First-principles data

vanadium on W's site in free-standing monolayer WS2 (2H) under 2% biaxial compression | r²SCAN+rVV10 (remark: not checked against measurements) | neutral-defect formation energy versus bcc V and bcc W -0.04 eV